Calculated properties

rhombohedral intermetallic Cs5AuBi2 (space group R-3m, rhombohedral) by r²SCAN+rVV10 shifted to the HSE06 gap → zero-frequency electronic refractive index 2.78, electronic part of the relative permittivity (εel) 7.70, n at 589 nm 4.09, long-wavelength birefringence 0.526, birefringence at 589 nm 1.986, direct-transition absorption onset at α = 1 × 10⁴ cm⁻¹ 1.63 eV